Compound	Case	Functional	Remark	Adsorption energy penalty vs. the clean surface (positive = weaker binding) [eV]
IrH(PF3)4 adsorbed on the Ir(111) surface precovered with 5.0 × 10^14 O atoms/cm²	simulation cell of 1.61 nm² in the surface plane	rev-vdW-DF2	this method missed its lab check on clean surfaces; an adsorbed state may be short-lived	-0.03
adsorbed SiI4 on tetragonal MoSi2(112) (Si termination, Si precoverage 7.3 nm⁻²)	simulation cell of 1.24 nm² in the surface plane	optB88-vdW//rev-vdW-DF2	the same calculation in rev-vdW-DF2 missed its lab check on clean surfaces; an adsorbate has partly split; an adsorbed state may be short-lived; the search may have missed a lower arrangement of the layer; it binds differently on the clean surface	1.14